{"formula": "4H-SiC", "case": "platinum in an interstitial position, 4H, q = 0", "xc": "DFT-r2SCAN", "Bader charge of Si (one atom 2.5 Å from the defect's centre) [e]": 2.72, "Bader charge of Si (one atom 2.6 Å from the defect's centre) [e]": 2.70, "Bader charge of Si (one atom 2.8 Å from the defect's centre) [e]": 2.72, "Bader charge of C (one atom 2.9 Å from the defect's centre) [e]": -2.66, "Bader charge of C (mean over 2 atoms 3.1 Å from the defect's centre) [e]": -2.74, "Bader charge of C (mean over 2 atoms 3.2 Å from the defect's centre) [e]": -2.73}
{"formula": "Ru-site Si in amorphous Ru₅₀Zr₅₀", "case": "site-averaged", "xc": "DFT-r2SCAN", "remark": "a learned potential made the glass", "Bader charge of Si [e]": -0.81, "Bader volume of Si [Å³]": 18.6, "magnetic moment of Si [μB]": 0, "distance from Si to its nearest atom [Å]": 2.51}
{"formula": "bare Si(111), with adatoms and rest atoms (2×2)", "case": "surface Si atom (bonded to 3 Si, and to Cl of the adsorbate; 0.2 Å above the adsorbate-free surface's top heavy atom) beside reacted SiCl4 (split into Cl3Si (on Si) and Cl (on Si)), at a coverage of 0.65/nm²", "xc": "r²SCAN on r²SCAN+rVV10 geometries", "remark": "the real surface's full reconstruction is left out; other products may be lower", "Bader charge of Si (ground state) [e]": 0.74, "Bader charge of Si (with the core hole, counting its charge) [e]": -0.18}
{"formula": "clean Pt(111) surface", "case": "Si atom (in Cl2Si; bonded to 2 Cl, and to 3 Pt of the surface) of reacted Si2Cl6 (split into Cl3Si (on Pt), Cl2Si (on Pt) and Cl (on Pt)), at a coverage of 0.94/nm²", "xc": "r²SCAN on r²SCAN+rVV10 geometries", "remark": "other products may be lower", "Bader charge of Si (ground state) [e]": 2.38, "Bader charge of Si (with the core hole, counting its charge) [e]": 1.30, "adsorbate's gain of Bader electrons with the core hole (which overstates the charge transfer)": 1.66}
{"formula": "bare Al(111)", "case": "Si atom (in Cl5Si2; bonded to 3 Cl and Si) of reacted Si2Cl6 (split into Cl5Si2 (on Al) and Cl (on Al)), coverage 0.91 per nm²", "xc": "r²SCAN on r²SCAN+rVV10 geometries", "remark": "other products may be lower", "Bader charge of Si (ground state) [e]": 2.05}
{"formula": "bare, unpassivated (001) surface of the C54 polymorph of TiSi₂", "case": "surface Si atom (bonded to Si and 4 Ti, and to Hf of the adsorbate; level with the adsorbate-free surface's top heavy atom; one of 2 alike) beside reacted HfCp(NMe2)3 (split into C6H18HfN3 (on Si and Ti) and C5H5 (on Ti)), at a coverage of 0.64/nm²", "xc": "r²SCAN on r²SCAN+rVV10 geometries", "remark": "the thin slab distorts; the surface is metastable, as it has a lower form; other products may be lower", "Bader charge of Si (ground state) [e]": -0.87, "Bader charge of Si (with the core hole, counting its charge) [e]": -1.25}
{"formula": "α-cristobalite SiO₂(101) surface with 4.9 single silanol groups per nm²", "case": "Si atom (in C3H9O2Si; bonded to 2 O and C, and to O of the surface) of the adsorbed product of the step O-H* + SiMe(OMe)3 → O-SiMe(OMe)2* + MeOH, at a coverage of 0.61/nm²", "xc": "r²SCAN on r²SCAN+rVV10 geometries", "remark": "the product may have lower forms", "Bader charge of Si (ground state) [e]": 3.10, "Bader charge of Si (with the core hole, counting its charge) [e]": 3.00, "adsorbate's gain of Bader electrons with the core hole (which overstates the charge transfer)": 0.22}
{"formula": "cubic GaAs", "case": "defect pair of a silicon atom occupying a gallium lattice site and a sulfur atom occupying an arsenic lattice site, charge 0, atom: Si with 3 As at 2.44 to 2.45 Å and 1 S at 3.10 Å, part of the defect", "xc": "DFT-r2SCAN", "Bader charge of Si (ground state) [e]": 0.72}
{"formula": "bare Mo(110)", "case": "Si atom (bonded to 2 H, and to 4 Mo of the surface) of intact adsorbed SiH2, coverage 0.89 per nm²", "xc": "r²SCAN on r²SCAN+rVV10 geometries", "remark": "at best metastable, as a reacted form is lower", "Bader charge of Si (ground state) [e]": 0.69, "Bader charge of Si (with the core hole, counting its charge) [e]": -0.12, "adsorbate's gain of Bader electrons with the core hole (which overstates the charge transfer)": 1.19}
{"formula": "bare Ir(111)", "case": "Si atom (bonded to 2 H and 2 N) of intact adsorbed SiH2(NEt2)2, coverage 0.63 per nm²", "xc": "r²SCAN on r²SCAN+rVV10 geometries", "remark": "at best metastable, as a reacted form is lower", "Bader charge of Si (ground state) [e]": 2.85}
{"formula": "hydroxylated monoclinic HfO2(-111), with 2.3 terminal OH and 2.3 bridging OH per nm²", "case": "Si atom (in C2H6ClSi; bonded to 2 C and Cl, and to O of the surface) of reacted SiMe2Cl2 (split into C2H6ClSi (on Hf and O) and Cl (on Hf)), coverage 0.76 per nm²", "xc": "r²SCAN on r²SCAN+rVV10 geometries", "remark": "other products may be lower", "Bader charge of Si (ground state) [e]": 2.91, "Bader charge of Si (with the core hole, counting its charge) [e]": 2.30, "adsorbate's gain of Bader electrons with the core hole (which overstates the charge transfer)": 0.30}
{"formula": "bare Pnma-NiSi(010) (shortest cell edge along b)", "case": "surface Si atom (bonded to 4 Ni and Si, and to C of the adsorbate; level with the adsorbate-free surface's top heavy atom; one of 2 alike) beside intact adsorbed pyrrole, at a coverage of 0.89/nm²", "xc": "r²SCAN on r²SCAN+rVV10 geometries", "remark": "the thin slab distorts; the surface is metastable, as it has a lower form", "Bader charge of Si (ground state) [e]": 0.89, "Bader charge of Si (with the core hole, counting its charge) [e]": -0.01, "range of the initial-state Si 2p3/2 shifts over the like atoms (highest less lowest) [eV]": 0.18}
{"formula": "β-Si3N4(0001) with 6.0 Si-H and 6.0 NH per nm²", "case": "surface Si atom (bonded to 3 N, and to O of the adsorbate; 0.2 Å below the adsorbate-free surface's top heavy atom) beside reacted O2 (turned into HO2 (with H from the slab, on Si)), at a coverage of 0.67/nm²", "xc": "r²SCAN on r²SCAN+rVV10 geometries", "remark": "other products may be lower", "Bader charge of Si (ground state) [e]": 3.11, "Bader charge of Si (with the core hole, counting its charge) [e]": 3.14}